Q: What does r²SCAN with spin–orbit coupling give for mobile holes (h⁺) in orthorhombic-I HfO2?
A: The Seebeck coefficient at 300 K (doping 1e+18 per cm³) is 714 μV/K, the Seebeck coefficient at 300 K (doping 1e+19 per cm³) is 516 μV/K, the Seebeck coefficient at 300 K (doping 1e+20 per cm³) is 320 μV/K and the Seebeck coefficient at 300 K (doping 1e+21 per cm³) is 138 μV/K.

Q: What does HSE06 with spin–orbit coupling give for n-type carriers in β-GaN?
A: The Seebeck coefficient at 300 K (doping 1e+18 per cm³) is -285 μV/K, the Seebeck coefficient at 300 K (doping 1e+19 per cm³) is -115 μV/K and the Seebeck coefficient at 300 K (doping 1e+20 per cm³) is -30 μV/K.

Q: What does r²SCAN with spin–orbit coupling give for mobile holes (h⁺) in Ba3P6O6N8 (space group P-3, no. 147)?
A: The Seebeck coefficient at 300 K (doping 1e+18 per cm³) is 602 μV/K, the Seebeck coefficient at 300 K (doping 1e+19 per cm³) is 404 μV/K, the Seebeck coefficient at 300 K (doping 1e+20 per cm³) is 206 μV/K and the Seebeck coefficient at 300 K (doping 1e+21 per cm³) is 41 μV/K.

Q: What does r²SCAN with spin–orbit coupling give for n-type carriers in BaSi6N8 (space group Imm2, no. 44)?
A: The Seebeck coefficient at 300 K (doping 1e+18 per cm³) is -578 μV/K, the Seebeck coefficient at 300 K (doping 1e+19 per cm³) is -380 μV/K, the Seebeck coefficient at 300 K (doping 1e+20 per cm³) is -191 μV/K and the Seebeck coefficient at 300 K (doping 1e+21 per cm³) is -49 μV/K.

Q: What does r²SCAN with spin–orbit coupling give for n-type carriers in Cu3AsSe4 (space group I-42m, no. 121) (remark: The undoped crystal's own electrons and holes change the coefficient by 10 μV/K or more up to 10²¹ per cm³ at 300 K, up to 10²¹ at 600 K and up to 10²¹ at 900 K, and the second set's often at heavier doping and lower temperature too. Those values, of which some even have their sign reversed, hang on the overlap, and on giving electrons and holes the same relaxation time. r2SCAN can close a real gap. HSE06 gives these bands no gap)?
A: The Seebeck coefficient at 300 K (doping 1e+18 per cm³) is 22 μV/K, the Seebeck coefficient at 300 K (doping 1e+19 per cm³) is 22 μV/K, the Seebeck coefficient at 300 K (doping 1e+20 per cm³) is 21 μV/K and the Seebeck coefficient at 300 K (doping 1e+21 per cm³) is 6 μV/K.

Q: What does HSE06 with spin–orbit coupling give for mobile holes (h⁺) in Ag3PS4 (space group Pmn21, no. 31)?
A: The Seebeck coefficient at 300 K (doping 1e+18 per cm³) is 510 μV/K, the Seebeck coefficient at 300 K (doping 1e+19 per cm³) is 314 μV/K, the Seebeck coefficient at 300 K (doping 1e+20 per cm³) is 139 μV/K and the Seebeck coefficient at 300 K (doping 1e+21 per cm³) is 43 μV/K.

Q: What does r²SCAN with spin–orbit coupling give for mobile holes (h⁺) in Cu2C3S3 (space group P-1, no. 2) (remark: The undoped crystal's own electrons and holes change the coefficient by 10 μV/K or more up to 10²¹ per cm³ at 300 K, up to 10²¹ at 600 K and up to 10²¹ at 900 K, and the second set's often at heavier doping and lower temperature too. Those values, of which some even have their sign reversed, hang on the overlap, and on giving electrons and holes the same relaxation time. r2SCAN can close a real gap. HSE06 gives these bands no gap)?
A: The Seebeck coefficient at 300 K (doping 1e+18 per cm³) is -21 μV/K, the Seebeck coefficient at 300 K (doping 1e+19 per cm³) is -21 μV/K, the Seebeck coefficient at 300 K (doping 1e+20 per cm³) is -22 μV/K and the Seebeck coefficient at 300 K (doping 1e+21 per cm³) is -13 μV/K.

Q: What does r²SCAN with spin–orbit coupling give for n-type carriers in yttrium gallium oxide YGaO3 (space group C2/c, no. 15)?
A: The Seebeck coefficient at 300 K (doping 1e+18 per cm³) is -384 μV/K, the Seebeck coefficient at 300 K (doping 1e+19 per cm³) is -195 μV/K and the Seebeck coefficient at 300 K (doping 1e+20 per cm³) is -60 μV/K.

Q: What does HSE06 with spin–orbit coupling give for n-type carriers in BaUSi2O8 (space group Cmcm, no. 63) (remark: The electrons are so heavy that they may hop rather than move in bands, which the calculation assumes)?
A: The Seebeck coefficient at 300 K (doping 1e+18 per cm³) is -798 μV/K, the Seebeck coefficient at 300 K (doping 1e+19 per cm³) is -600 μV/K, the Seebeck coefficient at 300 K (doping 1e+20 per cm³) is -401 μV/K and the Seebeck coefficient at 300 K (doping 1e+21 per cm³) is -196 μV/K.

Q: What does r²SCAN with spin–orbit coupling give for holes in Ca3Ga2O6 (space group I4/mmm)?
A: The Seebeck coefficient at 300 K (doping 1e+18 per cm³) is 553 μV/K, the Seebeck coefficient at 300 K (doping 1e+19 per cm³) is 354 μV/K, the Seebeck coefficient at 300 K (doping 1e+20 per cm³) is 159 μV/K and the Seebeck coefficient at 300 K (doping 1e+21 per cm³) is 50 μV/K.

Q: What does r²SCAN with spin–orbit coupling give for n-type carriers in α-Zr2O(PO4)2?
A: The Seebeck coefficient at 300 K (doping 1e+18 per cm³) is -646 μV/K, the Seebeck coefficient at 300 K (doping 1e+19 per cm³) is -448 μV/K, the Seebeck coefficient at 300 K (doping 1e+20 per cm³) is -250 μV/K and the Seebeck coefficient at 300 K (doping 1e+21 per cm³) is -62 μV/K.

Q: What does r²SCAN with spin–orbit coupling give for n-type carriers in cubic perovskite RbHgF3 (remark: The undoped crystal's own electrons and holes change the coefficient by 10 μV/K or more up to 10¹⁸ per cm³ at 900 K, and the second set's often at heavier doping and lower temperature too. Those values hang on the gap, and on giving electrons and holes the same relaxation time. r2SCAN usually makes a gap too narrow. HSE06 gives these bands a gap of 2.21 eV)?
A: The Seebeck coefficient at 300 K (doping 1e+18 per cm³) is -366 μV/K, the Seebeck coefficient at 300 K (doping 1e+19 per cm³) is -180 μV/K and the Seebeck coefficient at 300 K (doping 1e+20 per cm³) is -52 μV/K.

Q: What does r²SCAN with spin–orbit coupling give for electrons in KH2PO4 (space group P-1)?
A: The Seebeck coefficient at 300 K (doping 1e+18 per cm³) is -410 μV/K, the Seebeck coefficient at 300 K (doping 1e+19 per cm³) is -218 μV/K and the Seebeck coefficient at 300 K (doping 1e+20 per cm³) is -71 μV/K.

Q: What does r²SCAN with spin–orbit coupling give for n-type carriers in HfZr2Ni3PdAs4 (space group Pm, no. 6) (remark: The undoped crystal's own electrons and holes change the coefficient by 10 μV/K or more up to 10²¹ per cm³ at 300 K, up to 10²¹ at 600 K and up to 10²¹ at 900 K, and the second set's often at heavier doping and lower temperature too. Those values hang on the overlap, and on giving electrons and holes the same relaxation time. r2SCAN can close a real gap. HSE06 gives these bands no gap)?
A: The Seebeck coefficient at 300 K (doping 1e+18 per cm³) is -1 μV/K, the Seebeck coefficient at 300 K (doping 1e+19 per cm³) is -1 μV/K, the Seebeck coefficient at 300 K (doping 1e+20 per cm³) is -4 μV/K and the Seebeck coefficient at 300 K (doping 1e+21 per cm³) is -30 μV/K.

Q: What does HSE06 with spin–orbit coupling give for n-type carriers in tantalum oxide Ta2O5 (space group Pbam, no. 55)?
A: The Seebeck coefficient at 300 K (doping 1e+18 per cm³) is -506 μV/K, the Seebeck coefficient at 300 K (doping 1e+19 per cm³) is -311 μV/K, the Seebeck coefficient at 300 K (doping 1e+20 per cm³) is -135 μV/K and the Seebeck coefficient at 300 K (doping 1e+21 per cm³) is -51 μV/K.

Task: estimate the HSE06 with spin–orbit coupling result for mobile holes (h⁺) in lanthanum gallium hafnium oxide La3Ga5HfO14 (space group P321, no. 150).
Answer: Seebeck coefficient at 300 K (doping 1e+18 per cm³) 739 μV/K, Seebeck coefficient at 300 K (doping 1e+19 per cm³) 540 μV/K, Seebeck coefficient at 300 K (doping 1e+20 per cm³) 344 μV/K and Seebeck coefficient at 300 K (doping 1e+21 per cm³) 152 μV/K